LDA gives MgTaCu2 (Fm-3m) a bulk modulus B of 159 GPa. PET-MAD-S 1.6 (machine-learned potential) gives SrZn2InGa (I4mm) a bulk modulus B of 53 GPa. PBEsol gives MgTiTeO6 (P312) a bulk modulus B of 122 GPa. PBEsol gives Y3PdAl3Si2 (yttrium palladium aluminum silicide) (P-62m) a bulk modulus B of 102 GPa. PBEsol gives ordered In0.25Ga0.25Al0.5Sb (Amm2) a bulk modulus B of 50 GPa. PBEsol predicts that ordered Y2Al0.5Ga0.5Si2 (C2/m) has a bulk modulus B of 92 GPa. optB88-vdW predicts that MgPbSe2 (P-3m1) has a bulk modulus B of 52 GPa. PBEsol predicts that Hg2Mg4S3Se3 (P3m1) has a bulk modulus B of 53 GPa. PBEsol gives Mo3Co3Al2 intermetallic (R32) a bulk modulus B of 217 GPa. SevenNet-l3i5 (machine-learned potential) predicts that BaMgOS (P63mc) has a bulk modulus B of 49 GPa. rigid-ion Morse (force field) predicts that Ba4Zr3O10 (I4/mmm) has a bulk modulus B of 142 GPa. MACE-MPA-0 (machine-learned potential) gives BaNiSn2 intermetallic (R-3m) a bulk modulus B of 46 GPa.